DFT results

Al4P2AsSb (space group P3m1) by DFT-r2SCAN → volume 23 Å³ per atom
As5PSc6(010) surface (space group C2/m), film 5.7 angstroms in thickness by r2SCAN+D3(BJ) → density of states within about 0.2 eV of the Fermi level 0.365 states/eV per atom
OSY(110) surface (space group Cmce), film 5.1 angstroms in thickness by HISS+SOC → ionization potential 5.8 eV
GePdTi (space group F-43m) by SCAN+rVV10 → computed widest gap near the Fermi level 0.839 eV, computed gap between filled and empty levels 0.839 eV
CoTa2 (space group I4/mcm), Si incorporated on the Co sublattice, substituted fraction x = 1/8 by r2SCAN+rVV10 → substitution energy -1.3 eV
Sn3Ge3S4Se8, sheet by WC → hole mass (harmonic mean over directions) 0.354 m_e
Pt2CuZn (space group I4/mmm), (100) surface, 5.9 Å film by DFT-HSE06 (remark: doubtful: it includes the strain energy of another functional's geometry) → surface energy 1.8 J/m²
Ge2MoPt2Si(010) surface (space group Pmc2_1), film 9.3 angstroms in thickness by DFT-r2SCAN → work function 4.3 eV
CGe3Si2 (space group P3m1), neutral Ge-on-C antisite, 54-atom simulation cell by DFT-PBEsol → density of states within about 0.4 eV of the Fermi level 0.135 states/eV per atom
palmierite-type Ba3O8V2, Lu incorporated on the vanadium sublattice, substituted fraction x = 1/4 by vdW-DF → net spin moment of the cell 0.001 μB, largest spin moment on one atom 0.001 μB
Ni4Pd, (100) surface slab, ≈7-Å-thick layer, film plane {211} in the underlying cubic frame, outermost Ni exchanged for Fe by PBEsol+SOC → density of states within about 0.2 eV of the Fermi level 1.305 states/eV per atom, largest spin moment on one atom 2.950 μB, largest orbital moment on one atom, in size 0.060 μB
Pd3Ni7 (space group C2/m) by DFT-PBEsol → shortest distance between two atoms 2.500 Å